interstitial hydrogen near the interface between amorphous HfO₂ and the underlying amorphous SiO₂, site in a-SiO₂ at 0.5 Å from interface no. 2, bound to 1 O in the +1 state and to 1 Si in the -1 state by TASK (remark: one site in one model; one charge is only metastable; the H stays a proton, with its electrons on the stack's own atoms; the same calculation in HSE06 missed its lab check) → transition level above valence band of amorphous HfO2 (+1/0) 5.33 eV
an O dangling bond (backed by one Hf) near the interface of amorphous HfO2 on monolayer WS2, 2.0 Å into the amorphous HfO2 from interface 1 by HSE06+D3(BJ) (remark: one site in one model; a metastable level; this method missed its lab check) → transition level above valence band of amorphous HfO2 (0/-1) 1.68 eV, transition level below conduction band of amorphous HfO2 (0/-1) 3.88 eV
vacant O site near the boundary between non-crystalline HfO₂ and non-crystalline Al₂O₃, 5.2 Å deep in the a-HfO₂ layer measured from interface 2, bonded to 4 Hf by TASK (remark: one site in one model; a metastable level in HSE06; the same calculation in HSE06 missed its lab check) → transition level above valence band of amorphous HfO2 (+1/0) 3.38 eV
interstitial hydrogen near the interface between amorphous HfO₂ and the underlying amorphous InGaZn₄O₇, site in a-HfO₂ at 5.8 Å from interface no. 2, bound to 1 O in the +1 state and to 2 Hf in the -1 state by HSE06 (remark: one site in one model; one charge is only metastable; its depth differs with its charge; this method missed its lab check) → transition level above valence band of amorphous HfO2 (+1/-1) 3.87 eV, transition level below conduction band of amorphous HfO2 (+1/-1) 1.68 eV